Computed values

Task: estimate the PET-OMAD-S (machine-learned potential) result for the intermetallic SrScIn(100) surface in P4/nmm (film thickness 12.3 Å).
Answer: surface energy per unit area 0.8 J m-2

Task: estimate the r2SCAN result for the BaCaCdAsBi(100) surface in Cmc2_1 (film thickness 9.1 Å).
Answer: surface energy per unit area 0.7 J m-2

Q: What does AM05 give for the (10-10) surface of Ti6Ga2As (titanium gallium arsenide) in P-62m (film thickness 6.0 Å) (remark: doubtful: it includes the strain energy of another functional's geometry)?
A: The surface energy per unit area is 2.4 J m-2.

Q: What does r2SCAN+SOC give for the intermetallic HfPt3Pd4(010) surface in Immm (film thickness 9.9 Å) (remark: doubtful: it includes the strain energy of another functional's geometry)?
A: The surface energy per unit area is 2.0 J m-2.

Task: estimate the r2SCAN result for the (11-20) surface of ZnHfN2 (zinc hafnium nitride) in R-3m (film thickness 8.3 Å).
Answer: surface energy per unit area 1.5 J m-2

Task: estimate the SevenNet-l3i5 (machine-learned potential) result for the pyrite-type PtO2(001) surface (film thickness 7.4 Å).
Answer: surface energy per unit area 1.3 J m-2

Task: estimate the PET-OMat-S (machine-learned potential) result for the (100) surface of LaVO3 in Pnma (11.0 Å film) (remark: not the ground state).
Answer: surface energy per unit area 1.1 J m-2

Task: estimate the MACE-MPA-0 (machine-learned potential) result for the intermetallic NbCu2Zn3(110) surface in P4/mmm (film thickness 4.0 Å).
Answer: surface energy per unit area 1.3 J m-2

Task: estimate the r2SCAN result for the (001) surface of Ta2NiGe in P21/m (13.1 Å film).
Answer: surface energy per unit area 2.5 J m-2

Q: What does MEAM (force field) give for the intermetallic CoPt5(10-10) surface in P-62m (film thickness 12.3 Å)?
A: The surface energy per unit area is 2.3 J m-2.

Task: estimate the LDA result for the α-Ga2O3(0001) surface (film thickness 4.5 Å).
Answer: surface energy per unit area 1.6 J m-2

Task: estimate the r2SCAN result for the (110) surface of Ti2VSn in P4/mmm (4.7 Å film) (remark: doubtful: it includes the strain energy of another functional's geometry).
Answer: surface energy per unit area 1.3 J m-2